formula, space group, system, theory, remark, result
N on Si's site near the interface of pseudomorphic Si0.75Ge0.25 on Si(001), -, "depth in Si = 0.3 Å, relative to interface 1", HSE, one site in one model; this method missed its lab check, transition level above valence band of Si0.75Ge0.25 (+1/0) 0.13 eV; transition level above valence band of Si0.75Ge0.25 (0/-1) 0.61 eV
amorphous In-Ga oxide (In:Ga = 3:1), -, "In atom (bonded to 6 O at 2.10 to 2.33 Å), defect-free, quenched sample 7", r2SCAN with semicore states, "such values missed their lab check, which had only other elements; a learned potential made the glass", quadrupole coupling C_Q of ¹¹⁵In 255 MHz
atomic P on the Mo(100) surface, -, "1.3 P atoms/nm², most stable site", rev-vdW-DF2, this method missed its lab check on pure metals, "adsorption energy (P taken from gaseous PH3 minus 3/2 H2, negative if exothermic) -3.40 eV"
cubic indium oxide, -, "rhenium atom occupying an indium lattice site, In site with 6 O ligands, mean bond length 2.19 Å, net spin moment 0 μB when the charge is +4 and 1 μB when it is +3", r²SCAN, "the host also self-traps holes; such barriers missed their lab check, and real ones can be far lower", classical capture barrier from the configuration-coordinate curves (hole capture at charge +3) 0.10 eV; Marcus capture barrier (hole capture at charge +3) 0.10 eV
reaction of HCl with the tin silicate model compound SnF3-OSi(OH)3 to break the Sn–O bond under aqueous conditions, -, "via initial addition of the incoming ligand to the metal, 1 M etchant as a preformed complex, 3 added explicit waters", LC-ωPBE-D3(BJ)/SMD//B3LYP-D4, "this method missed its lab check; includes the metal's uptake of water; the metal may hold too few waters; forms with a further bridge, which can be much lower, were left out", "Gibbs energy of the reactant complex relative to the separated reactants (25 °C) -98.4 kJ/mol; Gibbs energy of the first transition state relative to the separated reactants (Sn-Cl forms, 25 °C) -53.2 kJ/mol; Gibbs energy of the first intermediate relative to the separated reactants (with the bond whole and a new group other than water on the metal, 25 °C) -132.0 kJ/mol; Gibbs energy of the second transition state relative to the separated reactants (H transfer, 25 °C) -130.1 kJ/mol; Gibbs energy of the second intermediate relative to the separated reactants (with the bond whole and a new group other than water on the metal, 25 °C) -130.1 kJ/mol; Gibbs energy of the third transition state relative to the separated reactants (Sn-O breaks, 25 °C) -82.6 kJ/mol"
bare W(110), -, "O atom (in OH; bonded to H, and to 3 W of the surface) of the adsorbed product of the step H2O → OH* + H* (H2O dissociates at a bond to H), coverage 0.88 per nm²", RPBE ΔSCF on r2SCAN+rVV10 geometries, not checked against measurements; the product may have lower forms, "core-level O 1s binding-energy shift (relative to O bonded to 2 H in gaseous H2O, after adding the adsorbate-free surface's work function) -2.56 eV"
an O vacancy near the interface of HfO2/SiO2 on Si(001) (model 2), -, "2.8 Å into the amorphous SiO2 from interface 3, the second interface of SiO2 with HfO2, at a site bonded to 2 Si", HSE, one site in one model; the carrier is trapped on other atoms nearby; its rebonding leaves an atom further out short of a bond; the defect moves or rebonds away from this site; not converged with the cell's size; this method missed its lab check, effective correlation energy U (charge +1) -2.55 eV
amorphous Ga-Zn-O with Ga:Zn = 5:1, -, "O atom (neighbours Ga at 1.88 Å (which has 3 O), Ga at 1.91 Å (4 O), Ga at 2.04 Å (4 O); 2.8 Å from the defect) at an O vacancy holding one H (charge 0; as H on metal; the missing O was bonded to 2 Ga and 1 Zn; nearest metals Ga at 1.8 Å, Zn at 2.0 Å, Ga at 2.2 Å, Ga at 2.6 Å and Ga at 2.8 Å)", r²SCAN, a learned potential made the glass; it may ionize in a larger cell; this form is never the stable one in HSE06, net s spin on the atom (in its PAW sphere) 0.014 electrons; net p spin on the atom (in its PAW sphere) 0.066 electrons
"hydroxylated α-cristobalite SiO2(101) (single silanols, 4.9 OH/nm²)", -, "band of the Si-O stretch of OH bonded to Hf and Si (one mode per cell) at the reacting site before the step O-HfCl3* + MeOH → O-HfCl2(OMe)* + HCl (earlier: HfCl4 binds at O-H and loses Cl as HCl), 1.6 nm² surface cell", rev-vdW-DF2, "not checked against measurements; less sure, as it couples to atoms that were held", "infrared intensity (per cell, field normal to the surface) 47 km/mol"
perovskite BaZrO3 with 1 Ga for Zr and 1 Ta for Zr in 8 formula units, -, "lowest arrangement found, stress-free, space group P4/m, pseudocubic axes a ≤ b ≤ c", DFT-LDA, the same calculation in r2SCAN+rVV10 missed its lab check, soft-mode frequency along a 113 cm-1; soft-mode frequency along b 113 cm-1; soft-mode frequency along c 127 cm-1; soft-mode share of the ionic permittivity along a 0.14; soft-mode share of the ionic permittivity along b 0.14; soft-mode share of the ionic permittivity along c 0.53
SiH2I2 adsorbed on Si-terminated MnP-type RhSi(011) (axes b < a < c) precovered with 4.4 CH2CHCH2 per nm², -, supercell area of 1.58 nm², RPBE//rev-vdW-DF2, the same calculation in rev-vdW-DF2 missed its lab check on clean surfaces; an adsorbed state may be short-lived; it may split as it lands; it binds differently on the clean surface, change in adsorption energy from the clean surface (positive if weaker) -0.04 eV
oxidative attack of Br2 on the In–Sb bond of the InCl2(H2O)–SbH2 cluster model of InSb in water, -, "3 additional explicit water molecules, 1 M etchant, single-step oxidation, alternative to the lowest pathway found", ωB97M-V/C-PCM//B3LYP-D4, "this method missed its lab check; the metal has fewer neighbors than in many solids, so may react far more easily than its film; the metal may hold too few waters; ωB97M-V's barriers on metals are below measured ones", Gibbs energy barrier at 25 °C (largest rise from the reactants or any minimum reached first) 32.6 kJ/mol
the reaction C6H6* → cyclo[CCHCHCHCHCH]* + H* on Si/Ti-terminated Ti5Si3(0001), -, -, harmonic transition-state theory on r2SCAN+rVV10//rev-vdW-DF2, "the same calculation in rev-vdW-DF2 missed its lab check on barriers; run without spin, with rev-vdW-DF2's change with spin added; the program warned about an electronic state", "log10 of the forward rate constant in s⁻¹ (200 °C) 3.2; log10 of the forward rate constant in s⁻¹ (300 °C) 4.9; log10 of the forward rate constant in s⁻¹ (400 °C) 6.1; log10 of the backward rate constant in s⁻¹ (300 °C, per site at unit coverages) -2.9; log10 of the reaction probability per collision from the gas (300 °C) 0.0"
single iron adatom supported on monolayer PtSe2 in the 1T phase, -, -, HSE06//r2SCAN+rVV10, the same calculation in r2SCAN+rVV10 missed its lab check on barriers; the program warned about an electronic state; may depend on the cell and k-mesh, hopping diffusion barrier in the easiest direction 0.327 eV
"fluorinated monoclinic ZrO2(-111), with 18.0 F per nm²", -, "reaction Zr* + 4 F* + 4 Si(CH3)3(OCH3)(g) → Zr vacancy + Zr(OCH3)4(g) + 4 SiF(CH3)3(g) at a top Zr atom (originally bonded to 6 F; already out on the surface, 6.4 Å from its lattice site), in a rebuilt form of the surface, 1.33 nm² cell", HSE06-D3(BJ)//r2SCAN+rVV10, "r2SCAN+rVV10 missed its lab check on which materials etch; the surface has many rebuilt forms, and lower ones may exist; the surface is metastable, as it has a lower form", overall reaction energy per atom removed 2.16 eV
C interstitial near the nitrided SiO2/4H-SiC interface on the polar (0001) and (000-1) faces, -, "1.8 Å into the amorphous SiO2 from interface 1, the Si face, (0001), of 4H-SiC against nitrided SiO2, bonded to 1 C + 1 H at charge +2, bonded to 1 C + 2 Si at charge -2", HISS, one site in one model; its rebonding leaves an atom further out short of a bond; the defect moves or rebonds away from this site; not converged with the cell's size; the same calculation in HSE06 missed its lab check, transition level above valence band of 4H-SiC (+2/0) 0.83 eV
one W atom adsorbed on the Cu(110) slab with an applied equibiaxial tensile strain of 3%, -, -, r2SCAN+rVV10, "the adatom is metastable, as it's lower once it enters or rearranges the surface; functionals disagree on its spin", distance to the nearest Cu atom (at its lowest site) 2.45 Å; height above the clean surface's outermost atom (at its lowest site) 1.19 Å; Bader charge (at its lowest site) 0.30 e; magnitude of its Hirshfeld spin moment (at its lowest site) 2.84 μB
cubic gallium arsenide, -, "titanium in an interstitial position, total magnetic moment 2 μB for q = +2 and 3 μB for q = +1", HISS, such values missed their lab check, vertical emission energy if radiative (electron capture at charge +2) 0.79 eV; vertical photoionization energy (electron release from charge +1) 1.04 eV; vertical emission energy if radiative (hole capture at charge +1) 0.68 eV; vertical photoionization energy (hole release from charge +2) 0.93 eV
monoclinic gallium oxide, -, "tungsten atom occupying a gallium lattice site, charge +1, spin 1, on the Ga site with 6 O at a mean 2.00 Å, about C1 symmetry, nucleus: Ga with 6 O at 1.92 to 2.08 Å, 3.1 Å from the atom with the most spin", DD-PBE0 on HSE06 geometries, the isotropic part lacks core polarization, isotropic ⁶⁹Ga hyperfine coupling a 106 MHz; axial ⁶⁹Ga hyperfine coupling b (A∥ = a + 2b) 1.76 MHz
bare Ir(111), -, "ordered monolayer of the alkyne C20H38 (R-C≡CH → RCC* + ½ H2, R = octadecyl)", r2SCAN+rVV10 on rev-vdW-DF2 geometries, "not checked against measurements; a thicker slab probably binds a little more strongly; a small difference, which magnifies errors", "reaction energy per added molecule (on going from 3.93 to 4.49 per nm², negative if favourable) -2.1 eV; reaction energy per added molecule (on going from 4.49 to 5.24 per nm², negative if favourable) -1.1 eV"
monoclinic zirconia, -, "yttrium atom occupying a zirconium lattice site paired with an aluminum atom occupying a zirconium lattice site, charge -1, spin 1/2, about C1 symmetry, nucleus: O with 3 Zr at 2.11 to 2.17 Å and 1 O at 2.18 Å, 2.18 Å from the atom with the most spin", r2SCAN on HSE06 geometries, this charge is never the stable one, quadrupole coupling eQVzz/h of ¹⁷O -5.61 MHz; net spin on the atom (in its Voronoi cell) 0.409 electrons
hydroxylated α-Al2O3(0001) surface with 15.3 bridging OH groups per nm², -, "W atom (in C10H24N3W; bonded to 3 N, and to 3 O of the surface) of the adsorbed product of the step O-H* + W(NtBu)2(NMe2)2 → O-W(NtBu)2(NMe2)* + HNMe2, 0.73 nm⁻² coverage", PBEsol ΔSCF on r2SCAN+rVV10 geometries, not checked against measurements; the product may have lower forms; less sure for a transition metal in a compound, core-level W 4f7/2 binding-energy shift (relative to W bonded to 4 N in gaseous W(NtBu)2(NMe2)2) -1.01 eV
hexagonal ruthenium, No. 194, "tin atoms randomly occupying ruthenium lattice sites, 12.0 for every 100 atomic sites of the perfect crystal", GGA-PBEsol, -, shortest distance from Sn to the nearest Sn 2.78 Å; shortest distance from Sn to the nearest Ru 2.59 Å; shortest distance from Ru to the nearest Ru 2.50 Å
diamond-cubic germanium, -, "tin at a substitutional site paired with carbon at a substitutional site, at the measured lattice, charge 0, C3v symmetry, local vibrational mode: the 2nd highest of 2", RPBE, -, "harmonic wavenumber (64-site cell, one k-point) 491 cm-1"